Computed values

## amorphous InGaZnO4 (cooled at 270 K/ps), O atom (bonded to 3 In; 2.24 Å from the defect) at an O vacancy with one H 4.0 Å away (charge -1; as H on metal; the missing O was bonded to 2 In and 1 Ga; the metals nearest to the vacant site are Zn at 1.7 Å, In at 2.0 Å, In at 2.5 Å, Zn at 3.0 Å and Ga at 3.5 Å)
HSE06 on r²SCAN geometries results
remark: such values missed their lab check; a learned potential made the glass; it may ionize in a larger cell; metals trap two of the electrons, and in HSE06 such forms are almost never as stable as charge +1
C_Q (e²qQ/h) of ¹⁷O: 5.80 MHz

## amorphous InGaO_x (In/Ga = 1/5), O atom (bonded to 3 Ga; 3.07 Å from the defect) at interstitial H (charge +1; as a hydroxyl; nearest metals Ga at 2.3 Å, In at 2.4 Å, Ga at 2.5 Å, In at 2.7 Å and Ga at 2.8 Å)
DFT-r2SCAN results
remark: such values missed their lab check; a learned potential made the glass
C_Q (e²qQ/h) of ¹⁷O: 5.76 MHz
quadrupolar asymmetry: 0.80